| Compound | Symmetry | Functional | KLi$_4$NbO$_5$–KLi$_4$TaO$_5$ mixing energy (P$\bar{1}$ endmembers as reference) [meV atom⁻¹] |
|---|---|---|---|
| K$_2$Li$_8$TaNbO$_{10}$ | P1 | PBEsol | -0.083 |